Compound; Space group; Case; experiment; Functional; Remark; Result
Al5P3As2; R3m; on the lattice of Ga5P3As2; -; PBE; -; mh* (harmonic average over directions) 0.344 mₑ
Ge1 N2 O1 Si1; Cm, no. 8; -; -; PBE; doubtful; mh* (harmonic average over directions) 2.801 mₑ
ordered In0.5Ga0.5Se; P-6m2, no. 187; under biaxial strain of -0.8% in the (0001) plane; -; r²SCAN+D3(BJ); -; "mh* (harmonic average over directions) 0.326 mₑ; total energy per atom referenced to zero strain 1.222 meV/atom; mean in-plane normal stress in the tension-positive convention -0.856 GPa"
Si2GeO6; C2; +2.25% biaxial strain in the (001) plane, other dimensions held; -; PBEsol; doubtful; mh* (harmonic average over directions) 3.280 mₑ
Li1 O6 Rb1 Ta2; Fm-3m, no. 225; at 5 GPa; -; PBEsol; doubtful; mh* (harmonic average over directions) 1.500 mₑ
Cs3 O8 Ta1; I-42m, no. 121; under biaxial strain of -1.5% in the (110) plane; -; LDA; doubtful; mh* (harmonic average over directions) 3.897 mₑ
ordered MoS1.5Se0.5; P3m1, no. 156; -3% [0001] uniaxial strain; -; PBE+D2; -; mh* (harmonic average over directions) 0.636 mₑ
Cs1 K1 Mg1 Se2; P-4m2, no. 115; keeping the CsKMgTe2 lattice; -; PBEsol; doubtful; mh* (harmonic average over directions) 1.870 mₑ
bromargyrite (silver bromide); -; under biaxial strain of -1% in the (111) plane; "unstrained AgBr (Fm-3m): hole mass = 0.79 m_e (single crystal, polaron mass; one of two values from band anisotropy, cyclotron resonance)"; WC; doubtful; mh* (harmonic average over directions) 0.487 mₑ
BaCaTi2O6; P4/mmm; +1.5% biaxial strain in the (001) plane; -; GLLB-SC; doubtful; mh* (harmonic average over directions) 1.409 mₑ
InAl3N4; Cm; -; -; SCAN; -; mh* (harmonic average over directions) 0.685 mₑ
MgCdSnGeO6; R3; -; -; PBEsol; -; mh* (harmonic average over directions) 1.944 mₑ
ordered GaSe0.25S0.75; -; free-standing 2D crystal, in-plane uniaxial ε = -1.6%, ⊥ shortest lattice translation; -; r2SCAN; doubtful; mh* (harmonic average over directions) 2.987 mₑ
Ge1 O8 Si1 Sn2; Cmm2, no. 35; under biaxial strain of -2.4% in the (010) plane; -; PBE; -; mh* (harmonic average over directions) 1.619 mₑ
Al2 Mg1 O6 Ti1; P4/mmm, no. 123; -; -; PBEsol; -; mh* (harmonic average over directions) 0.685 mₑ
ordered Sn0.5Si0.5C; P-4m2, no. 115; keeping the GeSiC2 lattice; -; r²SCAN+rVV10; -; mh* (harmonic average over directions) 0.412 mₑ
SeS2; C2; -; -; PBE+D3(BJ); doubtful; mh* (harmonic average over directions) 0.588 mₑ
Ba1 O6 Pb1 Zr2; Amm2, no. 38; under biaxial strain of +4.5% in the (001) plane; -; AM05; doubtful; mh* (harmonic average over directions) 1.443 mₑ
O6 Sc1 Sr2 Ta1; P4/mmm, no. 123; strained +1.8% in shear between [110] and [001]; -; PBE; doubtful; mh* (harmonic average over directions) 1.494 mₑ
ordered Hf0.75Ti0.25S2; P-3m1, no. 164; -; -; rVV10; -; mh* (harmonic average over directions) 0.754 mₑ
N8 Si5 Zr1; I-4, no. 82; -; -; rev-vdW-DF2; doubtful; mh* (harmonic average over directions) 1.621 mₑ
N4 Si2 Zr1; Pm, no. 6; -3.6% [010] uniaxial strain; -; GFN1-xTB (tight binding); -; "mh* (harmonic average over directions) 1.994 mₑ; total energy per atom referenced to zero strain 14.26 meV/atom; uniaxial stress (tension positive) -10.39 GPa"
Ca1 H4 Rb2; I4/mmm, no. 139; under biaxial strain of -2% in the (110) plane; -; PBEsol; -; "mh* (harmonic average over directions) 1.282 mₑ; total energy per atom referenced to zero strain 2.475 meV/atom; mean in-plane normal stress in the tension-positive convention -0.912 GPa"
Li2TaNbO6; C2; +0.75% biaxial strain in the (001) plane; -; PBE; -; "mh* (harmonic average over directions) 1.691 mₑ; total energy per atom referenced to zero strain 0.664 meV/atom; mean in-plane normal stress in the tension-positive convention 1.676 GPa"